First-principles data

MoHCp adsorbed on Mo/Si-terminated tetragonal MoSi2(110); rev-vdW-DF2; net atoms-in-molecules (AIM) charge of the adsorbate: -0.25 e; ΔΦ_ads at an area of 1.25 nm² per adsorbate: -0.47 eV; highest harmonic wavenumber of the adsorbate: 3148 cm⁻¹